Simulation summary

According to DFT (LDA), KGaSSe [#12] (remark: doubtful) has a m_h* (harmonic average over directions) of 0.453 m₀. According to MN15-L, K3InBr4 [#139] has a m_h* (harmonic average over directions) of 0.455 m₀. At the DFT (r2SCAN) level, KLiTe [#187] (remark: doubtful) shows a m_h* (harmonic average over directions) of 0.779 m₀. At the DFT (r2SCAN) level, LiCdInSe3 [#8] (remark: doubtful) shows a m_h* (harmonic average over directions) of 0.463 m₀. At the optB88-vdW level, CdHg2ZnS4 [I-42m] shows a m_h* (harmonic average over directions) of 0.140 m₀. According to r2SCAN+D3(BJ), InGa3Ge4O14 [#166] (remark: doubtful) has a m_h* (harmonic average over directions) of 1.098 m₀. At the DFT-PBEsol level, BaPtH2 [#166] (remark: doubtful: it relaxed to a cell whose proportions differ from the given one's by over 8%) shows a m_h* (harmonic average over directions) of 0.601 m₀, a shear modulus (VRH average) of 11.41 GPa, a Young's modulus (Voigt–Reuss–Hill average) of 30.72 GPa, a C11 of 74.11 GPa and a C12 of 35.39 GPa. According to DFT-PBEsol, ordered AlP0.75As0.25 [#115] has a m_h* (harmonic average over directions) of 0.329 m₀, a shear modulus (VRH average) of 43.85 GPa, a Young's modulus (Voigt–Reuss–Hill average) of 111.9 GPa, a C11 of 150.5 GPa and a C12 of 35.94 GPa. At the DFT (r2SCAN) level, Ga3Al4Sb7 [#119] shows a m_h* (harmonic average over directions) of 0.145 m₀. At the PBEsol+SOC level, RbNaLi2S2 [#99] (remark: doubtful) shows a m_h* (harmonic average over directions) of 1.131 m₀. At the MVS level, GaAl2P2N [#44] shows a m_h* (harmonic average over directions) of 0.386 m₀. At the DFT-PBEsol level, Cd3HgS3Se [#6] shows a m_h* (harmonic average over directions) of 0.151 m₀, a shear modulus (VRH average) of 16.25 GPa, a Young's modulus (Voigt–Reuss–Hill average) of 44.60 GPa, a VRH Poisson's ratio of 0.372, a polycrystalline P-wave velocity of 3.725 km/s and an isotropic aggregate V_S of 1.679 km/s. At the optB88-vdW level, Rb2PdAsP [#11] (remark: doubtful) shows a m_h* (harmonic average over directions) of 0.705 m₀. According to BEEF-vdW, Sc4Al3N7 [#160] has a m_h* (harmonic average over directions) of 0.455 m₀. At the DFT-PBEsol level, K2ThGeSeS3 [#6] (remark: doubtful) shows a m_h* (harmonic average over directions) of 0.604 m₀. At the DFT (r2SCAN) level, MgHg2Zn2Se5 [I-4m2] shows a m_h* (harmonic average over directions) of 0.217 m₀.